{"compound": "HfZrNi2Ge4", "space_group": "P4mm", "system": "W substituting for Zr, 1 in 4", "method": "HSE06 hybrid DFT", "substitution energy E_sub [eV]": 2.8}
{"compound": "ScAl2CNO", "space_group": "R-3m", "system": "As substituting for O, 1 in 8", "method": "r2SCAN+D3(BJ)-ATM", "substitution energy E_sub [eV]": 8.4}
{"compound": "Ga6P5Sb", "space_group": "Cm", "system": "In substituting for Ga (site 1 of 4), 1 in 18", "method": "PBEsol+D3(BJ)", "remark": "doubtful: it includes the strain energy of another functional's geometry", "substitution energy E_sub [eV]": 0.4}
{"compound": "Co₂IrRh", "space_group": "I4̄m2", "system": "Fe-for-Rh substitution (FeRh), substituted fraction x = 1/9", "method": "r2SCAN meta-GGA", "remark": "doubtful", "substitution energy E_sub [eV]": -0.1}
{"compound": "FPRhSr", "space_group": "P4/nmm", "system": "In-for-Rh substitution (InRh), substituted fraction x = 1/8", "method": "r2SCAN+SOC", "substitution energy E_sub [eV]": 2.6}
{"compound": "Co₂MgP₂", "space_group": "I4/mmm", "system": "Sr-for-Mg substitution (SrMg), substituted fraction x = 1/5", "method": "r2SCAN meta-GGA", "substitution energy E_sub [eV]": -0.8}
{"compound": "ilmenite CdO₃Sn", "space_group": "R3̄", "system": "Ru-for-Cd substitution (RuCd), substituted fraction x = 1/8", "method": "r2SCAN-L", "substitution energy E_sub [eV]": 2.8}
{"compound": "In₂Pt₃", "space_group": "P6₃/mmc", "system": "Sr-for-In substitution (SrIn) (site 1 of 3), substituted fraction x = 1/16", "method": "r2SCAN+SOC", "remark": "doubtful", "substitution energy E_sub [eV]": 0.3}
{"compound": "OZr₄", "space_group": "R3̄", "system": "Cl-for-O substitution (ClO) (site 1 of 2), substituted fraction x = 1/6", "method": "DFT-LDA", "remark": "doubtful: it includes the strain energy of another functional's geometry", "substitution energy E_sub [eV]": 4.5}
{"compound": "Ga₂Pt₉Ta", "space_group": "P4/mmm", "system": "Cd-for-Ga substitution (CdGa), substituted fraction x = 1/8", "method": "HSE06 hybrid DFT", "remark": "doubtful: it includes the strain energy of another functional's geometry", "substitution energy E_sub [eV]": 1.0}
{"compound": "Nb₂O₇Sr₃", "space_group": "I4/mmm", "system": "Ta-for-Nb substitution (TaNb), substituted fraction x = 1/4", "method": "GAM", "substitution energy E_sub [eV]": -0.1}
{"compound": "Al₃As₂Ga₅P₆", "space_group": "Cm", "system": "C-for-P substitution (CP) (site 4 of 6), substituted fraction x = 1/12", "method": "r2SCAN meta-GGA", "substitution energy E_sub [eV]": 3.0}
{"compound": "VZn₇", "space_group": "Fm3̄m", "system": "Hg-for-Zn substitution (Hg_Zn) (next to 12 Zn), substituted fraction x = 1/28", "method": "HSE06 hybrid DFT", "remark": "doubtful", "substitution energy E_sub [eV]": -0.7}
{"compound": "Br₄KRb₂Tl", "space_group": "P2/m", "system": "Cl-for-Br substitution (ClBr) (next to 2 K, 3 Rb and 1 Tl), substituted fraction x = 1/16", "method": "TM", "remark": "doubtful: it includes the strain energy of another functional's geometry", "substitution energy E_sub [eV]": -0.2}
{"compound": "Ca₂SrZn₂", "space_group": "C2/m", "system": "Na-for-Sr substitution (NaSr), substituted fraction x = 1/5", "method": "DFT (PBEsol)", "substitution energy E_sub [eV]": 0.3}
{"compound": "M-type GdO₄Ta", "space_group": "C2/c", "system": "Ir-for-Ta substitution (IrTa), substituted fraction x = 1/4", "method": "r2SCAN-L", "remark": "doubtful: it includes the strain energy of another functional's geometry", "substitution energy E_sub [eV]": 9.4}
{"compound": "NbRh4Al5", "space_group": "P4/mmm", "system": "Ta substituting for Nb, 1 in 4", "method": "r2SCAN meta-GGA", "substitution energy E_sub [eV]": 0.2}
{"compound": "CoGe₂PdSi₂", "space_group": "R3m", "system": "In-for-Si substitution (InSi) (4-fold site), substituted fraction x = 1/8", "method": "SG4", "remark": "doubtful: it includes the strain energy of another functional's geometry", "substitution energy E_sub [eV]": 0.6}
{"compound": "O₄Pb₃", "space_group": "P4₂/mbc", "system": "Cd-for-Pb substitution (CdPb) (3-fold site), substituted fraction x = 1/12", "method": "DFT (PBEsol)", "substitution energy E_sub [eV]": 0.6}
{"compound": "Cd5ZnSe5Te", "space_group": "Pmm2", "system": "Ga substituting for Cd (site 5 of 5), 1 in 10", "method": "DFT (PBEsol)", "substitution energy E_sub [eV]": 0.7}
{"compound": "rhombohedral CuLaO₃", "system": "Re-for-Cu substitution (ReCu), substituted fraction x = 1/8", "method": "DFT (PBEsol)", "remark": "doubtful: two programs disagree under PBEsol", "substitution energy E_sub [eV]": -4.8}
{"compound": "As₄U₃", "space_group": "I4̄3d", "system": "Sb-for-As substitution (SbAs), substituted fraction x = 1/16", "method": "PET-OMat-S (machine-learned potential)", "substitution energy E_sub [eV]": 1.1}
{"compound": "CoGeTi", "space_group": "Pnma", "system": "Ga-for-Ge substitution (GaGe), substituted fraction x = 1/8", "method": "HSE06 hybrid DFT", "substitution energy E_sub [eV]": 0.6}
{"compound": "CuO₆Ta₂", "space_group": "Imm2", "system": "Nb-for-Ta substitution (NbTa), substituted fraction x = 1/8", "method": "vdW-DF2", "remark": "doubtful: it includes the strain energy of another functional's geometry", "substitution energy E_sub [eV]": 0.5}